Simulation summary

Formula & Symmetry & Method & Result \\
\hline
AsInNi$_5$ & P4/mmm & r2SCAN & average Bader charge of Ni -0.06 e; average Bader charge of In 0.53 e; average Bader charge of As -0.25 e \\
Ca4BiSbI2 & P2/m & r2SCAN+rVV10 & energy separation ΔE to the next valence band 0.00 eV \\